compound; space group; case; method; remark; result
monoclinic HfO₂; P2₁/c; Os_Hf defect, total spin moment of 3 μB in the +1 charge state and 2 μB in the 0 charge state; r2SCAN meta-GGA; such barriers missed their lab check, and real ones can be far lower; Marcus-theory energy barrier to electron capture, initial charge +1 0.98 eV
Si; -; (Zn_Si + Feᵢ) complex, total spin moment of 4 μB in the 0 charge state and 3 μB in the -1 charge state; HISS; such barriers missed their lab check, and real ones can be far lower; "Marcus-theory energy barrier to electron capture, initial charge 0 0.35 eV; nonradiative hole capture barrier in the Marcus approximation, charge state -1 before capture 1.74 eV"